{"compound": "Fe5Pt6Pd", "space_group": "Cmmm", "method": "EAM (force field)", "lowest optical phonon at the zone centre (negative if imaginary) [cm⁻¹]": 73.82}